GeS₂ (germanium disulfide) (P2₁/m) by the study of doping limits (r2SCAN+rVV10, against HSE06's band edges) => n-type doping limit below the conduction-band bottom -1.51 eV
NaLi3TiTeSe3 (P212121) by the study of doping limits (r2SCAN+rVV10, against HSE06's band edges) => n-type doping limit below the conduction-band bottom 0.66 eV, p-type doping limit above the valence-band top 1.01 eV, lower doping limit 0.66 eV
Nd2ReO5 (I4/m) by the study of doping limits (r2SCAN, against HSE06's band edges) => n-type doping limit below the conduction-band bottom -0.67 eV, p-type doping limit above the valence-band top 0.37 eV
Zn₂La₂SbAsO₂ (P4mm) by the study of doping limits (r2SCAN, against HSE06's band edges) => n-type doping limit below the conduction-band bottom 0.14 eV, p-type doping limit above the valence-band top -0.78 eV